Crystal & Symmetry & Method & Remark & Magnetic moment per atom [Bohr magnetons per atom] \\
\hline
monoclinic Fe$_2$Ge$_2$La$_2$N & No. 12 & r²SCAN & - & 0.00 \\
orthorhombic C$_2$LiN$_3$Si$_4$ & No. 36 & r²SCAN & - & 0.00 \\
rhombohedral Al$_3$Cs$_2$F$_{12}$Na & No. 166 & r2SCAN0 & - & 0.00 \\
cubic H$_6$Pb$_2$Ru & No. 225 & r²SCAN & - & 0.00 \\
orthorhombic N$_6$Na$_4$O & No. 64 & r²SCAN & - & 0.00 \\
tetragonal OsS$_2$Ta$_2$ & No. 139 & r2SCAN+rVV10 & - & 0.00 \\
Cs3NiGe5 & R32 & r²SCAN & - & 0.00 \\
rhombohedral AlF$_6$KLi$_2$ & No. 148 & r²SCAN & - & 0.00 \\
monoclinic HK$_3$S & No. 11 & r2SCAN+rVV10 & - & 0.00 \\
ilmenite-type MnGeO3 & R-3 & r2SCAN+U+rVV10 & - & 0.00 \\
tetragonal CuMgPdSc & No. 129 & r²SCAN & - & 0.00 \\
trigonal Br$_2$Ge & No. 164 & r2SCAN+rVV10 & - & 0.00 \\
cubic Laves phase Au$_2$Pb & - & r²SCAN & - & 0.00 \\
rhombohedral B$_5$O$_{15}$Sc$_3$Sr$_3$ & No. 146 & r²SCAN & - & 0.00 \\
trigonal Cr$_2$NaO$_3$ & No. 164 & r²SCAN & - & 0.00 \\
triclinic Fe$_2$Na$_5$O$_8$Os & No. 2 & r²SCAN & - & 0.44 \\
orthorhombic O$_7$P$_2$V & No. 43 & r²SCAN & - & 0.00 \\
rhombohedral Al$_3$CrO$_6$ & No. 155 & GGA-PBE & - & 0.00 \\
Mn2NiPt & Pmmm & r²SCAN & - & 0.00 \\
LaMn3Ni2 & P6/mmm & r²SCAN & - & 0.63 \\
orthorhombic BaI$_4$Sr & No. 26 & r2SCAN+rVV10 & - & 0.00 \\
double perovskite CuO$_6$Sr$_2$W & - & r2SCAN+rVV10 & - & 0.00 \\
hexagonal As$_2$La$_2$Pd & No. 194 & r2SCAN+rVV10 & - & 0.00 \\
orthorhombic F$_7$LaSn & No. 59 & r²SCAN & - & 0.00 \\
orthorhombic Se$_2$Si & - & r2SCAN+rVV10 & - & 0.00 \\
monoclinic Ba$_2$BiLaO$_6$ & No. 12 & r2SCAN+rVV10 & - & 0.00 \\
tetragonal NaRbTe$_4$Tl$_2$ & No. 97 & r2SCAN+rVV10 & - & 0.00 \\
CsVTeO6 & Ima2 & r2SCAN+U & - & 0.00 \\
BaFe3Ge5 & P6/mmm & r²SCAN & the magnetic order is undecided & 0.82 \\
tetragonal Ba$_3$MnO$_5$ & No. 140 & GGA-PBE & - & 0.00 \\
orthorhombic O$_3$SrZr & No. 74 & HSE & - & 0.00 \\
Na2BaSnTe4 & I-42m & r²SCAN & - & 0.00 \\